First-principles data

1. Ni5Pd (space group P-6m2): PBE magnetic moment per atom 0.60 Bohr magnetons per atom
2. Co3Cs4F12Ni (space group I4/mmm): PBE+U magnetic moment per atom 0.05 Bohr magnetons per atom
3. LiFe3Co2O8 (space group R3m): r2SCAN magnetic moment per atom 0.79 Bohr magnetons per atom
4. Li2Fe3TeO8 (space group P63mc), +2.25% biaxial strain in the (0001) plane, other dimensions held: PBE magnetic moment per atom 0.98 Bohr magnetons per atom
5. Co4Fe3Ni5 (space group P2/m): LDA magnetic moment per atom 1.41 Bohr magnetons per atom
6. L12 FeNi3: PBE magnetic moment per atom 1.20 Bohr magnetons per atom [measured: saturation moment per atom = 1.2 μB (Cu3Au type, 0 K, ordered state)]
7. LaMn2Li3 (space group P6/mmm), +2.4% uniaxial strain along [1-100]: PBE magnetic moment per atom 0.00 Bohr magnetons per atom
8. As4Co4Cu4LaY (space group Pm): PBE magnetic moment per atom 0.19 Bohr magnetons per atom